compound	symmetry	theory	result
Gd8Y4Al17Si3O45N3	#1	DFT-r2SCAN	ρ_calc 5.52 g/cc; signed distance to the hull of all other phases (positive above) 26 meV atom⁻¹; cohesive energy (E_coh) 6.70 eV/atom
In3GaAl4As8	#81	DFT-r2SCAN	calculated VBM–CBM gap 1.37 eV